Calculations on Ru at the Σ11 (113)[1-10] symmetric tilt grain boundary in bcc Mo (solute swapped for a Mo atom 1.1 Å from the plane of the boundary, one per 0.99 nm² of boundary area) with r2SCAN (remark: this method missed its lab check) yield a segregation energy from a substitutional site in bulk Mo (negative if bound) of -0.82 eV.

With r2SCAN, we obtain for zinc segregated at the Mo(001)∥TiN(001) coincidence interface (substituting for Mo 3.1 Å from the interface plane, one solute atom per 0.79 nm², matched at 8:9 surface cells, rotated by 45°, TiN strained by -0.7% and -0.7%) (remark: not checked against measurements; an idealized interface, with no sites tried inside the TiN) a segregation energy from a substitutional site in bulk Mo (negative if bound) of -0.33 eV.